Formula & Case & Theory & Remark & Result \\
\hline
adsorbate-free InP(110) & etch step SOCl2(g) → 2 Cl (each on 1 In) + SO (on 1 In and 1 P) (SOCl2 breaking its S-Cl bond), 1.47 nm² slab cell & RPBE//r2SCAN+rVV10 & not checked against measurements; a lower path may exist & activation barrier (from the adsorbed state) 0.08 eV; transition-state energy (relative to the separated reactants) 0.31 eV; reverse barrier 1.58 eV; overall barrier (largest rise from any state to a later one) 0.31 eV \\
uncoated GaN(10-10) substrate & ordered monolayer of the amine C10H6F17N (R-NH2 → RNH2*, R = 1H,1H,2H,2H-perfluorodecyl), 2.43 molecules/nm², 2 per cell & rev-vdW-DF2 & this kind of calculation missed its lab check; such tilts were far too large; protons moved, so the layer isn't quite the equation's product & mean tilt of the tails from the surface normal 54 degrees \\